Calculated properties

Nb3Ir3Pt2 in P42/n, face: (0 0 1), rich: Pt
functional: r2SCAN meta-GGA
(001) surface energy γ for the lowest-energy termination at the platinum-rich limit: 1.95 J/m^2
(001) work function (most stable termination, Pt-rich limit): 4.37 eV